Calculated properties

compound & symmetry & method & shear modulus (Hill average) [GPa] & Young's modulus (Hill average) [GPa] & highest zone-centre vibration of the computed cell [cm⁻¹] & energy of mixing from SrSe2 and CaSe2 in the C2/c structure [meV/atom] & Poisson's ratio (Hill average) & longitudinal speed of sound in a polycrystal [km/s] \\
\hline
Ca₃SrSe₈ & P2 & PET-OMat-S (machine-learned potential) & 14.97 & 39.24 & 234.8 & 3.935 & 0.311 & 3.588 \\